Computed values

At the PBE level, As1 K2 Sb1 Sn2 [P3m1] (uniaxially strained by +1% along [1-100]) shows a mean strain normal to the load axis of -0.277 %. At the PBE level, Al1 In1 N2 [R3m] (uniaxially strained by +1.6% along [0001]) shows a mean strain normal to the load axis of -0.344 %. At the PBEsol level, hexagonal WO₃ [P6/mmm] (uniaxially strained by +1% along [1-100]) shows a mean strain normal to the load axis of -0.132 %. At the PBE level, Al1 Ge1 La1 [I4₁md] (uniaxially strained by +1.5% along [110]) shows a mean strain normal to the load axis of -0.214 %. At the PBEsol level, Ba1 O6 Sr1 Ti2 [P4/mmm] (uniaxially strained by -1% along [001]) shows a mean strain normal to the load axis of 0.254 %. At the PBEsol level, RuNiCuAl [P4mm] (+1% uniaxial strain along [001]) (remark: doubtful) shows a mean strain normal to the load axis of -0.409 %. At the PBE level, C2 Si1 Ta1 [P6₃mc] (uniaxially strained by +3% along [1-100]) shows a mean strain normal to the load axis of -0.634 %. At the PBEsol level, Ga1 In1 P1 Sb1 [R3m] (uniaxially strained by -0.8% along [0001]) shows a mean strain normal to the load axis of 0.167 %. According to r2SCAN, Cd3HgS4 [P3m1] (+2% uniaxial strain along [11-20]) has a mean strain normal to the load axis of -0.758 %. At the r2SCAN level, In2GaPSb2 [I-4m2] (+2% uniaxial strain along [001]) shows a mean strain normal to the load axis of -0.622 %. At the r²SCAN+rVV10 level, h-BN (uniaxially strained by +2% along [0001]) shows a mean strain normal to the load axis of 0.006 %. At the PBEsol level, Ba1 O9 Sr2 Ti3 [P4/mmm] (uniaxially strained by +1.5% along [110]) shows a mean strain normal to the load axis of -0.341 %. According to PBE+D3(BJ), Al4 S2 Se1 Te1 [P3m1] (uniaxially strained by +1.5% along [1-100]) has a mean strain normal to the load axis of -0.336 %. At the PBE level, Ir1 Mn6 Pd1 [P-6m2] (uniaxially strained by +1.6% along [0001]) shows a mean strain normal to the load axis of -0.406 %. According to PBE, MgSnSeTe [P4/mmm] (-1.5% uniaxial strain along [110]) has a mean strain normal to the load axis of 0.242 %. According to PBEsol, La3 N3 O4 Ti2 [I-4m2] (uniaxially strained by -0.5% along [001]) has a mean strain normal to the load axis of 0.151 %. According to PBEsol, Nb1 Ru1 [P4/mmm] (uniaxially strained by -2.4% along [110]) has a mean strain normal to the load axis of 0.989 %. According to PBEsol, hexagonal CdS (uniaxially strained by -0.8% along [11-20]) has a mean strain normal to the load axis of 0.289 %. According to PBE, tetragonal BaNi₂As₂ [I4/mmm] (uniaxially strained by -2% along [001]) has a mean strain normal to the load axis of 0.665 %. According to PBEsol, Hf1 N3 Ti2 [P-3m1] (uniaxially strained by -0.5% along [0001]) has a mean strain normal to the load axis of 0.149 %. At the PBE level, rhombohedral KNbO₃ (uniaxially strained by +2% along [0001]) shows a mean strain normal to the load axis of -0.298 %. At the PBE level, Br3 Cs1 Ti1 [P6₃/mmc] (uniaxially strained by +2% along [1-100]) shows a mean strain normal to the load axis of -0.447 %. At the PBEsol level, 21R-SiC (uniaxially strained by -3% along [1-100]) shows a mean strain normal to the load axis of 0.494 %. At the PBEsol level, Al2 Cu1 Ni1 [P4/mmm] (uniaxially strained by +3% along [001]) shows a mean strain normal to the load axis of -1.145 %. According to PBEsol, S2 Te3 Zn5 [R3m] (uniaxially strained by -2.25% along [1-100]) has a mean strain normal to the load axis of 0.656 %. At the PBEsol level, Co6 Ge5 Si1 Ti1 [P6mm] (uniaxially strained by +1.5% along [0001]) shows a mean strain normal to the load axis of -0.404 %. According to r2SCAN, B1 In1 Sb2 [P-4m2] (uniaxially strained by -1.5% along [001]) has a mean strain normal to the load axis of 0.484 %. At the PBE level, HfO2 [P42/nmc] (+0.5% uniaxial strain along [001]) shows a mean strain normal to the load axis of -0.047 %. According to PBEsol, Ni1 Pt1 [P-6m2] (uniaxially strained by +1.2% along [0001]) has a mean strain normal to the load axis of -0.332 %. According to PBE, Co6 Mo1 W1 [P-6m2] (uniaxially strained by +3% along [11-20]) has a mean strain normal to the load axis of -0.788 %. According to rev-vdW-DF2, Hg3 In2 S6 [P3m1] (uniaxially strained by +1% along [11-20]) has a mean strain normal to the load axis of -0.443 %. According to PBE, O8 Ti3 Zr1 [P-4m2] (uniaxially strained by -3% along [001]) has a mean strain normal to the load axis of 0.908 %.